First-principles data

Calculations on VNb2TaS8 in Cmmm with DFT-r2SCAN yield a total magnetic moment per atom of 0.24 Bohr magnetons per atom.
In experiments on TlCl (Pm-3m), the shear modulus is 9.3 GPa, the Young's modulus is 24 GPa, the C11 is 40.3 GPa (single crystal), the C12 is 15.3 GPa (single crystal), the C44 is 7.69 GPa (single crystal) and the Poisson's ratio is 0.33. Calculations on B2 TlCl with PET-MAD-S 1.6 (machine-learned potential) yield a G_Hill of 10.81 GPa, a Young's modulus (Voigt–Reuss–Hill average) of 28.42 GPa, a C11 of 45.64 GPa, a C12 of 15.58 GPa, a C44 of 8.64 GPa and a Poisson's ratio (Hill) of 0.315.
With DFT-PBEsol, we obtain for hexagonal antiperovskite LiBa3N a volume of 38.3 Å^3/atom.
Experiment gives C1 Si1 (4H, P63mc) a hole mass of 1 m_e (300 K). Calculations on hexagonal C1 Si1 in P-6m2, No. 187 with r2SCAN+rVV10 (remark: doubtful) yield a direction-averaged hole mass mh (harmonic mean) of 0.753 m₀.
With DFT-PBEsol, we obtain for tetragonal C3 Sn1 in P-4m2, No. 115 a formation energy per atom of 1.42 eV atom⁻¹.
Calculations on tetragonal N5 Ta8 in P4/mmm, No. 123 with MACE-MPA-0 (machine-learned potential) yield a volume of 12.5 Å^3/atom.
With DFT-PBEsol, we obtain for Pt3Pd in Cmmm (+0.5% uniaxial strain along [100]) a computed band gap of 0.00 eV.
With BLYP+D3, we obtain for trigonal Al3 As1 Sb2 in P3m1, No. 156 a formation energy per atom of -0.50 eV atom⁻¹.
Calculations on Hf3Cr3C4 in P3m1 with DFT-r2SCAN yield a formation energy per atom of -0.42 eV atom⁻¹.
Calculations on trigonal C1 Ge1 Sn2 in P3m1, No. 156 with DFT-PBEsol yield a softest optical mode frequency at q = 0 (negative if unstable) of 32.20 1/cm.
With DFT-PBE, we obtain for monoclinic As4 Cd2 K1 Rb1 Y2 in Cm, No. 8 (+3% biaxial strain in the (001) plane, other dimensions held) (remark: doubtful) a me* of 0.26 m₀.
With DFT-PBE, we obtain for hexagonal Co5 Ho1 Si1 in P6_3/mmc, No. 194 a volume of 12.9 Å^3/atom.
Calculations on MgCd2ZnTe4 in Pm (at 3 GPa) with DFT-r2SCAN yield a me* of 0.14 m₀.
Calculations on orthorhombic Cu1 K1 S4 Y2 in Cmcm, No. 63 with DFT-PBE yield a computed band gap of 0.94 eV.
With DFT-PBEsol, we obtain for rhombohedral Ga1 In1 O3 in R-3, No. 148 a direction-averaged hole mass mh (harmonic mean) of 1.691 m₀.
With DFT-HSE06, we obtain for monoclinic Ge3 S1 Se3 Sn1 in Pm, No. 6 (at 4 GPa) a computed band gap of 0.70 eV.